Computed values

WMn2Si (Fm-3m) by HISS => mean density of states in a window of roughly ±0.4 eV centred on E<sub>F</sub> 0.133 states/eV per atom
orthorhombic GeCSi<sub>6</sub> (Cmm2, orthorhombic) by r2SCAN => mean density of states in a window of roughly ±0.4 eV centred on E<sub>F</sub> 0.055 states/eV per atom
trigonal FeCo<sub>8</sub>Ni<sub>3</sub> (P-31m, trigonal) by PBEsol => mean density of states in a window of roughly ±0.4 eV centred on E<sub>F</sub> 1.095 states/eV per atom, degree of spin polarisation around E<sub>F</sub> -55.94 %, arithmetic mean of the Voigt and Reuss shear moduli 111.3 GPa, isotropic Young's modulus in the Voigt–Reuss–Hill (VRH) scheme 288.5 GPa, elastic modulus C<sub>11</sub> 398.4 GPa, elastic modulus C<sub>12</sub> 177.8 GPa
Rb2PdAgF6 (I4/mmm), Ba substituting for Rb, 1 in 6 by r2SCAN => mean density of states in a window of roughly ±0.4 eV centred on E<sub>F</sub> 0.286 states/eV per atom
tetragonal Fe<sub>2</sub>GaAl (P4/mmm, tetragonal), neutral antisite aluminum on the iron sublattice (Al<sub>Fe</sub>), 32-atom cell by PBEsol => mean density of states in a window of roughly ±0.4 eV centred on E<sub>F</sub> 0.982 states/eV per atom, degree of spin polarisation around E<sub>F</sub> -47.55 %, net spin magnetic moment per cell 7.799 μ_B, maximum atom-resolved spin moment 1.094 μ_B
orthorhombic Ti<sub>3</sub>NiAl<sub>6</sub> (Amm2, orthorhombic) by AM05 => mean density of states in a window of roughly ±0.4 eV centred on E<sub>F</sub> 0.752 states/eV per atom
MgY2ScC (P4/mmm), neutral Mg vacancy, 40-atom cell by WC => mean density of states in a window of roughly ±0.4 eV centred on E<sub>F</sub> 0.893 states/eV per atom
tetragonal PtNiCu<sub>2</sub> (P4/mmm, tetragonal), neutral nickel vacancy defect (Vac<sub>Ni</sub>), 32-atom cell by r2SCAN => mean density of states in a window of roughly ±0.4 eV centred on E<sub>F</sub> 0.951 states/eV per atom, degree of spin polarisation around E<sub>F</sub> -34.16 %, net spin magnetic moment per cell 4.691 μ_B, maximum atom-resolved spin moment 0.773 μ_B
Hf3Zr3TaN8 (R-3m), neutral Hf vacancy, 30-atom cell by PBEsol => mean density of states in a window of roughly ±0.4 eV centred on E<sub>F</sub> 0.213 states/eV per atom
trigonal Pt<sub>3</sub>ZrTeSe<sub>7</sub> (P3m1, trigonal), selenium-site bromine (Br<sub>Se</sub>) (site 7 of 7), 1 in 21 by r2SCAN+D3(BJ)+SOC => mean density of states in a window of roughly ±0.4 eV centred on E<sub>F</sub> 0.291 states/eV per atom
SrCa2Ga2 (P4/mbm) by r2SCAN => mean density of states in a window of roughly ±0.4 eV centred on E<sub>F</sub> 0.732 states/eV per atom
BaPd2Bi3 (R-3m), neutral H interstitial, 24-atom cell by r2SCAN+SOC => mean density of states in a window of roughly ±0.4 eV centred on E<sub>F</sub> 0.345 states/eV per atom
monoclinic Pt<sub>4</sub>AgPdGe<sub>2</sub> (Cm, monoclinic) by r2SCAN => mean density of states in a window of roughly ±0.4 eV centred on E<sub>F</sub> 0.337 states/eV per atom, mixing enthalpy with respect to C2/m Pt<sub>2</sub>PdGe and C2/m Pt<sub>2</sub>AgGe 5.061 meV/atom
EuZn11 (I41/amd) by PBEsol => mean density of states in a window of roughly ±0.4 eV centred on E<sub>F</sub> 0.645 states/eV per atom, degree of spin polarisation around E<sub>F</sub> 70.47 %, arithmetic mean of the Voigt and Reuss shear moduli 58.95 GPa, isotropic Young's modulus in the Voigt–Reuss–Hill (VRH) scheme 144.7 GPa, elastic modulus C<sub>11</sub> 168.4 GPa, elastic modulus C<sub>12</sub> 48.73 GPa
orthorhombic Pd<sub>5</sub>Te (Cmmm, orthorhombic), neutral tellurium vacancy defect (Vac<sub>Te</sub>), 36-atom cell by r2SCAN => mean density of states in a window of roughly ±0.4 eV centred on E<sub>F</sub> 0.876 states/eV per atom
hexagonal Ta<sub>5</sub>BGe<sub>3</sub> (P6<sub>3</sub>/mcm, hexagonal), neutral germanium vacancy defect (Vac<sub>Ge</sub>), 36-atom cell by r2SCAN+rVV10+SOC => mean density of states in a window of roughly ±0.4 eV centred on E<sub>F</sub> 0.378 states/eV per atom